With PBEsol, we obtain for RbPbIClBr (space group Pmmm) a formation energy of -1.31 eV per atom.
Calculations on a sheet of AlPN2 (+1.6% biaxial strain in its plane) with HSE06 yield an ionization potential of 6.53 eV.